With DD-r²SCAN, we obtain for zirconium at the hafnium position paired with an oxygen vacancy in monoclinic hafnium dioxide in P2_1/c, no. 14 (O site surrounded by 4 Hf atoms averaging 2.20 Å away, m_tot(q = 0) = 0 μB, m_tot(q = -1) = 1 μB) (remark: the host also self-traps holes; such values missed their lab check) a vertical emission energy if radiative (hole capture at charge -1) of 4.77 eV and a vertical photoionization energy (hole release from charge 0) of 6.41 eV.